DFT results

At the PBEsol on HSE06 geometries level, the F–Ca complex (F_O–Ca_Al) in α-Al2O3 (space group R-3c) (charge +1, spin 1/2, about C1 symmetry, nucleus: Al with 6 O at 1.83 to 1.98 Å, 3.28 Å from the atom with the most spin) shows a quadrupole coupling eQVzz/h of ²⁷Al of 3.49 MHz and a net spin on the atom (in its Voronoi cell) of -0.001 electrons. At the r2SCAN on HSE06 geometries level, the vacancy–Be complex (V_N–Be_Al) in AlN (charge +1, spin 1/2, about Cs symmetry, nucleus: Al with 4 N at 1.88 to 1.91 Å, 3.0 Å from the atom with the most spin, mean of 2 alike) (remark: the sign means little, as η is near 1) shows a quadrupole coupling eQVzz/h of ²⁷Al of -2.65 MHz.